1. InGaP2 (space group Pmc2_1, #26): MS1 theoretical electronic band gap 1.45 eV; vs expt.: Ga0.5In0.5P (alloy, F-43m): band gap 1.92 eV (298 K, totally disordered alloy, near 1:1 Ga:In)
2. VMoP2 (space group Pmc2_1, #26), superlattice with a 2 + 2 repeat: r²SCAN λ_e-ph 0.273, electronic mean free path ℓ at room temperature 6.756 nm
3. SrCu3O4 (space group Cmmm, #65): TM DOS within ~0.2 eV of E_F 0.076 states/eV per atom, spin polarization P close to the Fermi level 41.12 %, maximum local spin moment 0.484 Bohr magnetons
4. LaPd4In2 (space group I4/mmm, #139): GGA-PBEsol resistivity ρ at 300 K 14.6 μΩ·cm
5. Pt5Ga (space group P-1, #2): HSE cell volume per atom 15.0 A^3/atom
6. CaPbSO6 (space group P312, #149): WC theoretical minimum direct band gap 1.534 eV
7. In6SbPTe4 (space group C2/m): OFR2 DOS within ~0.4 eV of E_F 0.302 states/eV per atom
8. Mg2STe (space group P3m1, #156), (0001) plane strained biaxially by +1.5%: r²SCAN strain-induced change in total energy 2.969 meV atom⁻¹, average in-plane stress (tensile positive) 1.138 GPa
9. ZrAuGa (space group F-43m, #216), uniaxial strain ∥ [001]: +0.75%: r²SCAN strain-induced change in total energy 0.354 meV atom⁻¹, tension-positive uniaxial stress 0.759 GPa
10. GaInSe2 (space group R3m, #160): vdW-DF-cx cell volume per atom 24.9 A^3/atom
11. CdSnSSe (space group P-6m2, #187): r²SCAN+rVV10 (remark: doubtful: the gap is so narrow that the bands may be inverted) m_h* (harmonic average over directions) 0.281 m0
12. LiCu6Ge (space group P-6m2, #187), with the lattice vectors of PdCu6Ge: r²SCAN DOS within ~0.2 eV of E_F 0.275 states/eV per atom
13. SnGeSi4 (space group Imm2, #44), under 1 GPa pressure: PET-OMat-S (machine-learned potential) Tr(κ_L)/3 at room temperature 42.77 W m-1 K-1, mean κ_lat of the monoisotopic crystal at room temperature 47.84 W m-1 K-1
14. NiAgAl4 (space group P4/mmm): MACE-MPA-0 (machine-learned potential) bulk modulus B_0 94 GPa
15. Nb2IrRh (space group P4/mmm, #123): SevenNet-0 (machine-learned potential) lowest Γ-point phonon frequency excluding acoustic modes (imaginary reported as negative) 61.74 cm-1
16. MoPtNi2 (space group I-4m2, #119): RPA@r²SCAN formation energy from the elements -0.18 eV per atom